First-principles data

Ru [P63/mmc], Al-Ti pair (Al on Ru's site and Ti on Ru's site), 96-site supercell, 4.23 Å apart, on lattice sites 4.27 Å apart, sharing 3 host neighbours / PBEsol on rescaled r2SCAN geometries (remark: the same calculation in r2SCAN missed its lab check on indium's pairs in Cu and Ag) / E_bind (> 0 attractive, < 0 repulsive): -0.330 eV
Ni1 Si1 [#62], F-O pair (F off-centre on a vacant Si site and O off-centre on a vacant Ni site), MnP-type, supercell with 96 lattice sites / DFT-r2SCAN (remark: not checked against measurements; may include binding to the vacancies beside the guests; the two sharing one site, which wasn't tried, may be lower; the interaction reaches far, so further shells and periodic images may matter) / binding energy E_b in the most energetically favorable arrangement identified (positive values indicate attraction): 0.995 eV
Mo [Im-3m], Si-O pair (Si on Mo's site and interstitial O), 108-site supercell, 2.76 Å apart, sharing no host neighbours, O beside 5 Mo / DFT-r2SCAN (remark: not checked against measurements; the interaction reaches far, so further shells and periodic images may matter) / E_bind (> 0 attractive, < 0 repulsive): 0.179 eV
Cu [#225], Ni_Cu–S_Cu defect pair, cell with 108 lattice sites, actual separation 3.66 Å, nominal site separation 3.57 Å, 4 mutual host neighbours / RPBE on rescaled r2SCAN geometries (remark: the same calculation in r2SCAN missed its lab check on indium's pairs in Cu and Ag) / E_bind (> 0 attractive, < 0 repulsive): -0.030 eV
Rh [#225], substitutional-interstitial Ti-H pair (Ti on the Rh site), 108-atom host supercell / PBEsol on rescaled r2SCAN geometries (remark: not checked against measurements) / binding energy E_b in the most energetically favorable arrangement identified (positive values indicate attraction): 0.045 eV